Computed values

Si–N bond-breaking reaction in the etching of SiCN by aqueous HF2⁻ with NH4⁺, modeled by the Si(CH3)3-NHSiH3 cluster, microsolvated by 3 additional H2O, c(preassociated etchant) = 1 mol/L, direct path without an adduct / ωB97M-V/C-PCM//B3LYP-D4 (remark: this method missed its lab check; ωB97M-V's Si-N barriers are far below those from measured etch rates) / Gibbs free energy barrier at 25 °C (largest rise from the reactants or any preceding minimum): 82.3 kJ mol⁻¹ / log10(k_Eyring/s⁻¹) per bond at 25 °C with 1 mol/L pre-associated etchant: -1.6
LaF3(0001) surface, reaction La(NH2)2* + F* → La vacancy + LaF(NH2)2(g) at a top La atom (originally bonded to 9 F), cell area 1.33 nm² / HSE06-D3(BJ)//r2SCAN+rVV10 (remark: not checked against measurements; a state may be metastable) / etch product desorption energy: 5.89 eV
gas-phase dissociative electron attachment e⁻ + AsMe2(NHtBu) → AsMe(NHtBu) + CH3⁻ / r2SCAN-D4//ωB97X-D3(BJ) (remark: not checked against measurements) / thermodynamic threshold (T = 0 K): 2.48 eV
ZnO, Os at the Zn position, charge +1, spin 3/2, about Cs symmetry, nucleus: O with 3 Zn at 1.95 to 1.97 Å and 1 Os at 2.25 Å, 2.25 Å from the atom with the most spin / DD-PBE0 on HSE06 geometries (remark: the ground state is unsure) / isotropic hyperfine parameter a for ¹⁷O: -41.7 MHz / anisotropic ¹⁷O hyperfine coupling constant b (A∥ = a + 2b): -5.18 MHz / ¹⁷O quadrupole coupling constant: 1.38 MHz / ∫(ρ↑ − ρ↓) dV over the atom's Voronoi cell: 0.167 electrons
α-cristobalite SiO2(101) with 4.9 single silanols per nm², C atom (in C7H9Mn; bonded to H, 2 C and Mn; one of 4 alike) of the adsorbed product of the step O-H* + Mn(EtCp)2 → O-Mn(EtCp)* + EtCpH, coverage 0.61 per nm² / HSE06 ΔSCF on r2SCAN+rVV10 geometries (remark: its lab check passed, but had no case like this; the product may have lower forms) / EB(C 1s) (adsorbate-free surface E_vac = 0, calibrated to one experimental line): 289.43 eV
bond cleavage in HCOOH* to yield COOH* and H* on Rh(111) with an acetylacetonate adlayer of 1.3 ligands nm⁻², 1.57 nm² cell, acac: acetylacetonate / optB88-vdW//rev-vdW-DF2 (remark: the same calculation in rev-vdW-DF2 missed its lab check on clean surfaces' barriers) / activation energy from the adsorbed reactant: 0.59 eV / ETS − E(separately adsorbed products): 1.22 eV
amorphous InGaZnO4 cooled from the melt at 3 K/ps, O atom (bonded to 2 In and 1 Ga; 3.73 Å from the defect) at an O vacancy (charge +2; the missing O was bonded to 1 Ga and 2 Zn; nearest metals Zn at 2.2 Å, Ga at 2.7 Å, Zn at 2.8 Å, Zn at 3.0 Å and Ga at 3.5 Å) / DFT (r2SCAN) (remark: such values missed their lab check; a learned potential made the glass; includes a lasting rearrangement of the glass) / ¹⁷O quadrupolar coupling constant C_Q: 4.49 MHz / quadrupolar asymmetry: 0.53
4H-SiC (P63mc), Os on Si's site, 4H polytype, charge +2, spin 1, on the quasi-cubic site of Si, about C3v symmetry, nucleus: C with 4 Si at 1.87 to 1.90 Å, 3.64 Å from the atom with the most spin, mean of 6 alike / hybrid DFT (HSE06) / ¹³C Fermi contact term a: 1.20 MHz / dipolar ¹³C hyperfine coupling constant T (A∥ = a_iso + 2T): 0.53 MHz / ∫(ρ↑ − ρ↓) dV over the atom's Voronoi cell: 0.005 electrons / p-projected spin magnetization within the atom's PAW sphere: 0.003 electrons
amorphous indium zinc oxide with an atomic In:Zn ratio of 2:1, O atom (of those within 4 Å) whose 1s level changes most at an O vacancy holding one H (charge -1; with two electrons trapped on metals) / LAK ΔSCF on r2SCAN geometries (remark: not checked against measurements; a learned potential made the glass; without the cell's charged background, about 0.2 eV higher per unit of positive charge; most sites may ionize in a larger cell; some sites aren't minima in HSE06; some sites include a lasting rearrangement of the glass; most sites are probably less stable than at charge +1) / mean O 1s core-level binding-energy shift over 22 sites (relative to the O mean in the defect-free film): -0.33 eV / minimum ΔEB(O 1s) over 22 sites, referenced to the mean for O in the defect-free film: -1.14 eV / O 1s core-level shift (CLS) from the mean O 1s BE of the defect-free film, maximum across 22 sites: 0.22 eV / average O 1s binding energy of the 4 sites bonded to 2 In and 1 Zn minus the average for O in the defect-free film: -0.84 eV / site-averaged O 1s CLS in 3-fold indium coordination (6 sites, site BE minus mean O BE in the defect-free film): -0.56 eV / average O 1s binding energy of the 3 sites bonded to 3 In and 1 Zn minus the average for O in the defect-free film: 0.09 eV
CHOH on acac-precovered Mo(110) (2.3 acac/nm²), 1.75 nm² cell, acac: acetylacetonate / optB88-vdW//rev-vdW-DF2 (remark: the same calculation in rev-vdW-DF2 missed its lab check on clean surfaces; an adsorbed state may be short-lived; the layer has a lower arrangement that the search missed; the clean surface's cell may differ in width) / adsorption energy penalty vs. the clean surface (positive = weaker binding): 0.05 eV
bare anatase TiO2(101), ordered monolayer of the phosphonic acid C11H23O3P (R-PO(OH)2 → RPO3H* + H*, R = undec-10-enyl, H* on a surface anion), 3.45 molecules per nm², 2 per cell / BEEF-vdW on rev-vdW-DF2 geometries (remark: not checked against measurements) / energy change per molecule on reaction of the gas with the uncoated surface (negative if energy is released): -2.34 eV
surface dissociation step SiCl2I* + * → SiClI* + Cl* on Si/Ti-terminated Ti5Si3(0001) / rev-vdW-DF2 (remark: the program warned about an electronic state; the barrier may be too low, as DFT didn't follow the whole path) / stretched Si-Cl bond length in the TS geometry (bond breaking): 3.15 angstrom / ν‡ (magnitude of the imaginary frequency, fixed slab): 22 cm-1 / q_ads(TS), net Bader charge: -1.39 e / change in forward activation energy on including zero-point energy: -0.02 eV
amorphous In-Ga oxide (In:Ga = 2:1), In atom (neighbours O at 2.06, 2.06, 2.07 and 2.17 Å; nearest metal Ga at 3.15 Å; 2.32 Å from the defect) at an O vacancy (charge +2; the missing O was bonded to 2 In and 1 Ga; nearest metals Ga at 2.0 Å, In at 2.3 Å, In at 2.6 Å, Ga at 2.9 Å and Ga at 3.7 Å) / LAK on r2SCAN geometries (remark: such values missed their lab check, which had only other elements; a learned potential made the glass) / ¹¹⁵In quadrupolar coupling constant C_Q: 209 MHz / quadrupolar asymmetry: 0.32
corundum (Al2O3), complex of C at the O position and F at the O position, charge +1, spin 1, about C1 symmetry, nucleus: O with 4 Al at 1.86 to 1.98 Å, 2.72 Å from the atom with the most spin / hybrid DFT (HSE06) (remark: the ground state is unsure) / isotropic hyperfine parameter a for ¹⁷O: -12.0 MHz / anisotropic ¹⁷O hyperfine coupling constant b (A∥ = a + 2b): -3.29 MHz / ¹⁷O quadrupole coupling constant: 2.21 MHz / η_EFG: 0.47 / ∫(ρ↑ − ρ↓) dV over the atom's Voronoi cell: 0.040 electrons / net s-electron spin within the atom's projector augmented-wave sphere: 0.003 electrons
first transition state in the aqueous cleavage of the Si-O bond of Si(NH2)2(OH)-OSiH3 (a cluster model of silicon oxynitride) by OH⁻ with N(CH3)4⁺, 3 further explicit waters, etchant at 1 mol/L, its parts already together, associative path; at this point: Si-O forms / B3LYP-D4/C-PCM / d(Si–O) for the bond to the leaving group: 1.665 angstrom / absolute value of the imaginary frequency: 117 cm-1 / length of the forming Si–O bond: 2.602 angstrom / ∠(forming bond, bond to LG): 176 °
MgO(100) at zero adsorbate coverage, ligand transfer O* + COF2 → O-COF* + F*, which hands F to a top Mg atom (originally bonded to 5 O), cell area 1.41 nm² / r2SCAN+rVV10 (remark: the saddle may be that of another motion) / ΔZPE of activation from the adsorbed state: -0.01 eV / ZPE correction to the transition-state energy (vs. separated reactants): 0.03 eV
regular O atom (as a self-trapping site) near the interface of amorphous HfO2 on amorphous SiO2, a-HfO2 side, 4.6 Å from interface 2, site with 2 Hf nearest neighbors / TASK (remark: one site in one model; shallow levels aren't counted; the defect moves or rebonds away from this site; a charge that is stable in HSE06 wasn't tried in r2SCAN) / most stable defect charge state with the Fermi energy at the amorphous HfO2 valence-band edge: 3 e / stable charge state with the Fermi level at the conduction band minimum of a-HfO2: 0.00 e
gaseous Y(C13H28N3)(C5H5)2 (C13H28N3 has SMILES CC(C)N=C([N-]C(C)C)N(C(C)C)C(C)C), from the crystal with space group P21/c, 4 formula units per primitive cell / rev-vdW-DF2 / dipole moment: 2.81 D / average yttrium–nitrogen bond length: 2.340 angstrom / average yttrium–carbon bond length: 2.660 angstrom
isolated slab with 2 metal-atom layers built from bulk P42/nmc ZrO2 in the (110) orientation, indexed with a = 3.6 Å, b = 3.6 Å, c = 5.2 Å, slab cell relaxed in plane, per-area values normalized to the as-cut area, no adsorbates / HSE06 on r2SCAN+rVV10 geometries (remark: not checked against measurements) / bulk energy difference ΔE, parent phase minus monoclinic (P21/c) phase: 95.3 meV per cation
wurtzite AlN (P63mc), Be on Al's site next to Y on Al's site, charge 0, spin 1/2, about C1 symmetry, nucleus: N with 1 Be at 1.79 Å and 3 Al at 1.88 to 1.89 Å, 2.61 Å from the atom with the most spin / r2SCAN on HSE06 geometries / CQ(¹⁴N): 1.20 MHz / ∫(ρ↑ − ρ↓) dV over the atom's Voronoi cell: 0.165 electrons
SiH2I2* → SiH2I* + I* elementary reaction on Si-terminated PtSi ((011) facet, axes b < a < c) with an Pt precoverage of 17.7 per nm², A = 1.58 nm² / harmonic transition-state theory on optB88-vdW//rev-vdW-DF2 (remark: the same calculation in rev-vdW-DF2 missed its lab check on clean surfaces' barriers; an adsorbed state may be short-lived; it may split as it lands; the saddle is mainly another motion than the bond's breaking; further bonds break past the saddle) / log10 of the forward rate constant in s⁻¹ at 200 °C: 10.3 / log10 of the forward rate constant in s⁻¹ at 300 °C: 10.7 / log10 of the forward rate constant in s⁻¹ at 400 °C: 10.9
Si2N2O (Cmc21), (1 0 0)-oriented surface, sinoite structure, axes c < b < a, 17.8 Å slab, relaxed in the 1×1 cell, a cut that shares one atomic plane's atoms between the two sides, with O outermost on both sides / DFT (r2SCAN) (remark: may depend on the slab's thickness; the clean faces are a reconstruction, which may need heat to form; the slab may have begun to change phase, so it may depend on the thickness; on a k-mesh that may miss the band edges) / calculated slab band gap including surface states: 4.39 eV
InP, Na at the In position, net magnetization 0 μB (q = 0), 1 μB (q = -1) / hybrid DFT (HSE06) (remark: the spin is unsure; one vibration describes it poorly; from an extrapolated curve; such values missed their lab check) / Huang-Rhys parameter for charge state 0, from the relaxed geometry of charge state -1: 25 / Huang-Rhys parameter for charge state -1, from the relaxed geometry of charge state 0: 67
AlSb (F-43m) at 6.25% Si occupancy of the Sb site (1.1×10²¹ Si atoms per cm³), neutral impurity under periodic boundary conditions, site-symmetry group -43m, cell constrained to the undoped r2SCAN+rVV10 lattice / DFT (r2SCAN) (remark: not checked against measurements) / mean nearest-neighbour distance of silicon: 2.461 angstrom / distance of Si from the ideal lattice position: 0.00 angstrom / mean radius R1 of the replaced atom's first coordination shell in the dopant-free host: 2.667 angstrom